Calculated properties

At the r2SCAN meta-GGA level, Sb on the Si site at the (114)[1-10] symmetric tilt grain boundary in C11b MoSi2 (solute at the most compressed Si site of the GB, 1 atom per 0.81 nm²) (remark: not checked against measurements) shows a segregation energy E_seg (zero: solute substituting in bulk MoSi2, negative: bound) of 0.30 eV.